orthorhombic GdInO3 | r2SCAN | G-modulus 63.8 GPa | elastic modulus 170 GPa | Poisson ratio 0.33 | calculated density 8.05 g/cc | bulk modulus −V(∂P/∂V) 161 GPa | universal anisotropy factor AU 0.28